Computed values

When the point defect Rh_Mo in wolframite-type nickel(II) molybdate (1 in 8) is calculated with r2SCAN+rVV10 (remark: not the ground state), the substitution energy E_sub is 6.62 eV.

When a (010) slab of ZrInSb₂ (Amm2) (7.9 Å film) is calculated with SCAN+rVV10, the work function Φ is 4.48 eV.

When AgAu2VSe4 (P-42m) is calculated with SevenNet-l3i5 (machine-learned potential) (remark: doubtful: the cell and its end members may not have kept one structure), the ΔH_mix relative to Au₃VSe₄ (P4̄3m) and Ag₃VSe₄ (P4̄3m) is -2.158 meV per atom.

When the point defect Sb_Fe in rhombohedral bismuth iron oxide (1 in 8) is calculated with PBEsol+DMFT, the maximum PM-phase persistent d-shell moment is 4.716 μ_B and the maximum instantaneous local moment of a d shell is 4.742 μ_B.